First-principles data

HSE06 predicts that intermetallic TaGa (Cmcm, No. 63) has a lowest optical-branch frequency at the BZ center (negative for an imaginary mode) of 74.16 1/cm.

PBEsol gives ordered Ca4NPTe0.5Se0.5 (Amm2, No. 38) a V/N of 22.8 Å3/atom.

r2SCAN gives La2BiO2 (I4/mmm) a V/N of 23.7 Å3/atom.

HSE06 predicts that beryllium zinc telluride (BeZn3Te4) (P-43m, No. 215) has a calculated Eg^dir of 2.714 eV.

r2SCAN+rVV10 predicts that Ta2NbRh9 (P-3m1) has a V/N of 14.3 Å3/atom.

r2SCAN gives ordered Al0.25In0.75Se (Pm-3m, No. 221) (cell parameters taken from AlIn3Te4) an average DOS within approximately ±0.2 eV of the Fermi level of 0.548 states/eV per atom.

WC gives intermetallic Y2CuZn (P4/mmm, No. 123) a calculated band-gap energy of 0.00 eV.

DD-r2SCANH gives BaSr2ZnSi2O8 (P-3m1) a calculated band-gap energy of 8.02 eV.

MACE-MPA-0+D3(BJ) (machine-learned potential) predicts that 2-MnP4 ((010) plane strained biaxially by +1%) has a lowest optical-branch frequency at the BZ center (negative for an imaginary mode) of 97.71 1/cm.

HSE06 predicts that sodium chromium titanium sulfide (NaCrTiS4) (Cm, No. 8) (under an applied pressure of 2.5 GPa) has a maximum local spin moment of 2.896 μB.

vdW-DF2 predicts that BaGeTeO6 (P-6c2, No. 188) has a calculated band-gap energy of 2.33 eV.

LDA gives CsVOBrCl3 (P1) (-1% biaxial strain in the (100) plane) a calculated Eg^dir of 0.747 eV.